{"compound": "gaseous [SbF3]2", "method": "PBE0-D3(BJ)", "minimum Sb-F distance from the central atom to a ligand [angstrom]": 1.885, "longest center-to-ligand Sb-F distance [angstrom]": 1.932, "IAO charge on the central Sb [e]": 1.76, "QTAIM charge on the central Sb [e]": 2.17, "interatomic distance between the two central atoms [angstrom]": 3.808}
{"compound": "gaseous SbF4⁻", "system": "singlet, anion of: antimony tetrafluoride", "method": "ωB97X-D3(BJ)", "shortest Sb–F bond length (central atom to ligand) [angstrom]": 1.924, "longest center-to-ligand Sb–F distance [angstrom]": 2.026, "smallest F–Sb–F bond angle [°]": 85, "largest angle subtended at Sb by two F atoms [°]": 165}